DFT results

We ran r2SCAN on Li2CaB2O5 (space group P21/m) and found that its net moment is 0.00 μB/atom.

When BaPdZnP2 (space group No. 119) is calculated with r2SCAN, the net moment is 0.00 μB/atom.

When ordered CuBr0.2Cl0.8 (space group No. 82) is calculated with PBE, the net moment is 0.00 μB/atom.

We ran r²SCAN+rVV10 on SrThBr6 (space group No. 163) and found that its net moment is 0.00 μB/atom.

We ran r2SCAN on LuMn4Al8 (space group No. 139) and found that its net moment is 0.00 μB/atom.

When Mg2AgTl (space group No. 63) is calculated with r2SCAN, the net moment is 0.00 μB/atom.

We ran r2SCAN on URuB4 (space group Cmmm) and found that its net moment is 0.00 μB/atom.

We ran HSEsol on AsP3 (space group No. 160) and found that its net moment is 0.00 μB/atom.

We ran r²SCAN+rVV10 on CsLi2Cl3 (space group No. 60) and found that its net moment is 0.00 μB/atom.

When MnFeGaS4 (space group No. 82) is calculated with HSE06, the net moment is 0.00 μB/atom.

When chalcopyrite CdGeP2 (space group I-42d) is calculated with r²SCAN+D4, the net moment is 0.00 μB/atom.

We ran r2SCAN on Hf3Co2PdSn3 (space group P-62m) and found that its net moment is 0.00 μB/atom.

When MnCo3NiGa3 (space group No. 166) is calculated with PBE, the net moment is 0.67 μB/atom.

When Cs2CuScBr6 (space group No. 225) is calculated with r²SCAN+rVV10, the net moment is 0.00 μB/atom.

We ran r2SCAN on Co2Mn3O8 (space group Pmn21) (remark: the magnetic order is undecided) and found that its net moment is 0.23 μB/atom.

We ran r2SCAN on Na3Hg (space group No. 225) and found that its net moment is 0.00 μB/atom.

When BiAlSiO5 (space group No. 15) is calculated with PBE, the net moment is 0.00 μB/atom.

When Zr2V3Co (space group No. 194) is calculated with PBE, the net moment is 0.00 μB/atom.

We ran r2SCAN on NaLiMoO4 (space group No. 74) and found that its net moment is 0.00 μB/atom.

We ran r²SCANh on NaRhGeO4 (space group No. 174) and found that its net moment is 0.00 μB/atom.

We ran r²SCAN+rVV10 on A-type Y2O3 and found that its net moment is 0.00 μB/atom.

We ran r2SCAN on HfZrN3 (space group C2/m) and found that its net moment is 0.00 μB/atom.

We ran PBE on Pr2CdZn2 (space group No. 71) (remark: 4f moments left out) and found that its net moment is 0.00 μB/atom.

We ran r2SCAN on Mn4Rh5As (space group No. 83) and found that its net moment is 1.85 μB/atom.

When LuZn2GaO5 (space group P63/mmc) is calculated with r2SCAN, the net moment is 0.00 μB/atom.

When MnScO3 (space group No. 160) is calculated with r²SCAN+U+rVV10 (remark: the magnetic order is undecided), the net moment is 0.00 μB/atom.

When Cu3SiTe3 (space group R-3) is calculated with r2SCAN, the net moment is 0.00 μB/atom.

We ran r2SCAN on ε-W2C and found that its net moment is 0.00 μB/atom.

We ran HSE06 on Ba2NiUO6 (space group No. 225) and found that its net moment is 0.00 μB/atom.

When Heusler ScNi2Sn is calculated with BEEF-vdW, the net moment is 0.00 μB/atom.

When K2WO4 (space group No. 227) is calculated with r2SCAN, the net moment is 0.00 μB/atom.

We ran r²SCAN+rVV10 on CsEuGeS4 (space group No. 4) and found that its net moment is 0.86 μB/atom.